According to r2SCAN+rVV10, Ti3Te4Se2 (P3m1) has a real permittivity ε′ at 633 nm of 4.2 and an Im(ε) at 633 nm of 7.5.